Simulation summary

## RuO₂/AlN/RuO₂ stack in short circuit ((0001)-oriented wurtzite film, O-terminated (101) electrodes), 8 cation planes thick, rutile RuO2 strained to fit the film, single domain, polarized from bottom to top, with one N moved from the film's outermost layer into the electrode at the top interface, one per 50 Å², neutral cell
RPBE on r2SCAN+rVV10 geometries results
remark: not checked against measurements; an electrode reconstructed
energy to move that N into the electrode: 5.86 eV